Q: What does HSE06-D3(BJ)//r2SCAN+rVV10 give for the reaction O-H* + Mo(NtBu)2(NMe2)2 → O-Mo(NtBu)(NHtBu)(NMe2)2* (Mo(NtBu)2(NMe2)2 = bis(tert-butylimido)bis(dimethylamido)molybdenum) on methylated amorphous SiO2 (a model of SiOCH), with 2.8 Si-CH3 and 1.4 OH per nm² (1.45 nm² cell) (remark: r2SCAN+rVV10 missed its lab check on barriers; one patch of a glass that a learned potential made; the slab may have a lower form)?
A: The transition-state energy relative to the adsorbed state is 0.44 eV and the ETS relative to the separated reactants is -0.72 eV.